{"formula": "Si dangling bond (backed by two N and one O) with added S near the interface of SiO2 on Si3N4", "case": "0.7 Å from interface 2 on the amorphous Si₃N₄ side", "xc": "TASK", "remark": "one site in one model; a lower structure may be missing; the same calculation in HSE06 missed its lab check", "transition level above valence band of amorphous Si3N4 (0/-1) [eV]": 1.01}